transition-state theory on rev-vdW-DF2//r2SCAN+rVV10 run on clean W(110), reaction Mo(NMe2)4 → Mo(NMe2)3* + NMe2* (Mo(NMe2)4 = tetrakis(dimethylamido)molybdenum) at a full inhibitor layer of aniline (bound by aniline → C6H6N* + ½ H2; 2.7 per nm²), less one molecule per cell,, at a gas pressure of 10 Pa, in a 1.48 nm² simulation cell (remark: not checked against measurements; a higher saddle may lie on the way; its electronic state is in doubt; the product can fall back, so it assumes a further step that takes 1 s; with estimated vibrations) finished: log10(net TOF / s⁻¹) at 150 °C, without competing reactions = -15.0, log10(net TOF / s⁻¹) at 250 °C, without competing reactions = -15.4, log10(net TOF / s⁻¹) at 350 °C, without competing reactions = -15.8